DFT results

Calculations on the reaction Ru(Me-amd)2* → Ru(Me-amd)* + Me-amd* on Ru(10-15) (Me-amd: N,N'-dimethylacetamidinate) with harmonic transition-state theory on r2SCAN+rVV10//rev-vdW-DF2 (remark: the same calculation in rev-vdW-DF2 missed its lab check on barriers; the barrier may be too low, as DFT didn't follow the whole path; the barrier may be far too high, as the path may not begin at the reactant's lowest pose) yield a log10 of the forward rate constant in s⁻¹ (200 °C) of 10.0, a log10 of the forward rate constant in s⁻¹ (300 °C) of 10.5 and a log10 of the forward rate constant in s⁻¹ (400 °C) of 10.9.
With harmonic transition-state theory on r2SCAN+rVV10//rev-vdW-DF2, we obtain for the reaction C6H6* → CHCHCHCHCHCH* on Cu(111) (remark: the same calculation in rev-vdW-DF2 missed its lab check on barriers) a log10 of the forward rate constant in s⁻¹ (200 °C) of -7.0, a log10 of the forward rate constant in s⁻¹ (300 °C) of -3.8, a log10 of the forward rate constant in s⁻¹ (400 °C) of -1.5, a log10 of the backward rate constant in s⁻¹ (300 °C) of 10.2 and a log10 of the reaction probability per collision from the gas (300 °C) of -12.1.
Calculations on the surface reaction CH2C(C)CH(ads) + O(ads) → CHC(C)CH(ads) + OH(ads) on Mo(111) with harmonic transition-state theory on r2SCAN+rVV10//rev-vdW-DF2 (remark: the same calculation in rev-vdW-DF2 missed its lab check on barriers) yield a log10 of the forward rate constant in s⁻¹ (200 °C, per site at unit coverages) of -3.9, a log10 of the forward rate constant in s⁻¹ (300 °C, per site at unit coverages) of -1.0, a log10 of the forward rate constant in s⁻¹ (400 °C, per site at unit coverages) of 1.1 and a log10 of the backward rate constant in s⁻¹ (300 °C, per site at unit coverages) of 2.6.
Calculations on cyclo[C(CHC)CHCHCHCH]_ad → CHCHCHCHCCHC_ad on the (111) surface of Rh with harmonic transition-state theory on r2SCAN+rVV10//rev-vdW-DF2 (remark: the same calculation in rev-vdW-DF2 missed its lab check on barriers; the slab's lower magnetic state isn't used) yield a log10 of the forward rate constant in s⁻¹ (200 °C) of 0.9, a log10 of the forward rate constant in s⁻¹ (300 °C) of 3.1, a log10 of the forward rate constant in s⁻¹ (400 °C) of 4.5 and a log10 of the backward rate constant in s⁻¹ (300 °C) of 4.9.
Calculations on the reaction HCN* → CN* + H* on Si-terminated ZrSi2(021) (axes c < a < b) with harmonic transition-state theory on RPBE//rev-vdW-DF2 (remark: the surface itself rearranges) yield a log10 of the forward rate constant in s⁻¹ (200 °C) of 1.5, a log10 of the forward rate constant in s⁻¹ (300 °C) of 3.6, a log10 of the forward rate constant in s⁻¹ (400 °C) of 5.1, a log10 of the backward rate constant in s⁻¹ (300 °C, per site at unit coverages) of -1.0 and a log10 of the reaction probability per collision from the gas (300 °C) of -5.7.
With harmonic transition-state theory on optB88-vdW//rev-vdW-DF2, we obtain for the reaction Ir(C2H4)2(Cp)* → Ir(C2H4)(Cp)* + C2H4* on Al/Ir-terminated IrAl(110) (remark: the same calculation in rev-vdW-DF2 missed its lab check on barriers; only an estimate, as no saddle converged) a log10 of the forward rate constant in s⁻¹ (200 °C) of -5.9, a log10 of the forward rate constant in s⁻¹ (300 °C) of -2.3, a log10 of the forward rate constant in s⁻¹ (400 °C) of 0.2, a log10 of the backward rate constant in s⁻¹ (300 °C, per site at unit coverages) of -19.6 and a log10 of the reaction probability per collision from the gas (300 °C) of -14.0.
With harmonic transition-state theory on optB88-vdW//rev-vdW-DF2, we obtain for the reaction Al(Me-amd)* → Al* + Me-amd* on Ir(111) (Me-amd: N,N'-dimethylacetamidinate) (remark: the same calculation in rev-vdW-DF2 missed its lab check on barriers) a log10 of the forward rate constant in s⁻¹ (200 °C) of 0.9, a log10 of the forward rate constant in s⁻¹ (300 °C) of 2.5, a log10 of the forward rate constant in s⁻¹ (400 °C) of 3.6 and a log10 of the backward rate constant in s⁻¹ (300 °C, per site at unit coverages) of 9.4.
With harmonic transition-state theory on RPBE//rev-vdW-DF2, we obtain for the reaction Al(acac)Cl* → Al(acac)* + Cl* on Al/Ni-terminated NiAl(110) (acac: acetylacetonate) a log10 of the forward rate constant in s⁻¹ (200 °C) of 7.0, a log10 of the forward rate constant in s⁻¹ (300 °C) of 8.2, a log10 of the forward rate constant in s⁻¹ (400 °C) of 9.0 and a log10 of the backward rate constant in s⁻¹ (300 °C, per site at unit coverages) of 13.1.
With harmonic transition-state theory on r2SCAN+rVV10//rev-vdW-DF2, we obtain for CH3CHC(ads) → CH2CHC(ads) + H(ads) on hexagonal MoSi2(10-11) (Si termination) (remark: the same calculation in rev-vdW-DF2 missed its lab check on barriers; the surface itself rearranges) a log10 of the forward rate constant in s⁻¹ (200 °C) of -1.2, a log10 of the forward rate constant in s⁻¹ (300 °C) of 1.3, a log10 of the forward rate constant in s⁻¹ (400 °C) of 3.0 and a log10 of the backward rate constant in s⁻¹ (300 °C, per site at unit coverages) of 1.0.
Calculations on the surface reaction WCl5* + SiI3* ⟶ WCl4* + SiClI3* on the Si-terminated tetragonal WSi2(112) slab with harmonic transition-state theory on r2SCAN+rVV10//rev-vdW-DF2 (remark: the same calculation in rev-vdW-DF2 missed its lab check on barriers; a much lower path may exist; a reactant or product has no intact minimum; further bonds break past the saddle) yield a log10 of the forward rate constant in s⁻¹ (200 °C, per site at unit coverages) of -2.3, a log10 of the forward rate constant in s⁻¹ (300 °C, per site at unit coverages) of 0.3 and a log10 of the forward rate constant in s⁻¹ (400 °C, per site at unit coverages) of 2.2.
With harmonic transition-state theory on rev-vdW-DF2, we obtain for the reaction Ta(CH3O)2N* → Ta(CH3O)N* + CH3O* on N-terminated ε-TaN(10-11) (remark: this method missed its lab check on barriers; an earlier saddle may be higher) a log10 of the forward rate constant in s⁻¹ (200 °C) of 3.9, a log10 of the forward rate constant in s⁻¹ (300 °C) of 5.6, a log10 of the forward rate constant in s⁻¹ (400 °C) of 6.8 and a log10 of the backward rate constant in s⁻¹ (300 °C, per site at unit coverages) of 6.0.
With harmonic transition-state theory on RPBE//rev-vdW-DF2, we obtain for the reaction (Cp)* → CHCHCHCHCH* on Ni-terminated δ-Ni2Si(100) (axes b < a < c) a log10 of the forward rate constant in s⁻¹ (200 °C) of 0.4, a log10 of the forward rate constant in s⁻¹ (300 °C) of 2.4, a log10 of the forward rate constant in s⁻¹ (400 °C) of 3.9 and a log10 of the backward rate constant in s⁻¹ (300 °C) of 11.2.
With harmonic transition-state theory on RPBE//rev-vdW-DF2, we obtain for the reaction cyclo[CCCHCHCH]* → CHCHCHCC* on Al-terminated RuAl(100) precovered with 5.6 Cl per nm² (1.07 nm² cell) (remark: the layer rearranges into a higher form than its reference, and a lower one may exist; the search may have missed a lower arrangement of the layer) a log10 of the forward rate constant in s⁻¹ (200 °C) of -2.8, a log10 of the forward rate constant in s⁻¹ (300 °C) of 0.1 and a log10 of the forward rate constant in s⁻¹ (400 °C) of 2.1.
With harmonic transition-state theory on rev-vdW-DF2, we obtain for the dissociation of adsorbed CH3CH into adsorbed CH3 and CH on the Si-terminated C54 TiSi2(111) surface (remark: this method missed its lab check on barriers) a log10 of the forward rate constant in s⁻¹ (200 °C) of -4.0, a log10 of the forward rate constant in s⁻¹ (300 °C) of -1.0, a log10 of the forward rate constant in s⁻¹ (400 °C) of 1.2 and a log10 of the backward rate constant in s⁻¹ (300 °C, per site at unit coverages) of -2.9.
Calculations on splitting of chemisorbed AlCl3F into adsorbed AlCl2F and a chlorine adatom on Al-terminated Al3Ta(110) with harmonic transition-state theory on RPBE//rev-vdW-DF2 yield a log10 of the forward rate constant in s⁻¹ (200 °C) of 12.5, a log10 of the forward rate constant in s⁻¹ (300 °C) of 12.5, a log10 of the forward rate constant in s⁻¹ (400 °C) of 12.5 and a log10 of the backward rate constant in s⁻¹ (300 °C, per site at unit coverages) of 9.5.
Calculations on hydrogen transfer from adsorbed BHOCH(CH2N(CH3)2)(CH3) to the Ni(111) surface leaving adsorbed BOCH(CH2N(CH3)2)(CH3) with harmonic transition-state theory on RPBE//rev-vdW-DF2 yield a log10 of the forward rate constant in s⁻¹ (200 °C) of 12.9, a log10 of the forward rate constant in s⁻¹ (300 °C) of 13.1, a log10 of the forward rate constant in s⁻¹ (400 °C) of 13.1 and a log10 of the backward rate constant in s⁻¹ (300 °C, per site at unit coverages) of 9.1.
Calculations on the reaction NbH2Cp2* → NbHCp2* + H* on Si-terminated NbSi2(10-12) with harmonic transition-state theory on RPBE//rev-vdW-DF2 yield a log10 of the forward rate constant in s⁻¹ (200 °C) of 9.0, a log10 of the forward rate constant in s⁻¹ (300 °C) of 9.8, a log10 of the forward rate constant in s⁻¹ (400 °C) of 10.3 and a log10 of the backward rate constant in s⁻¹ (300 °C, per site at unit coverages) of 9.9.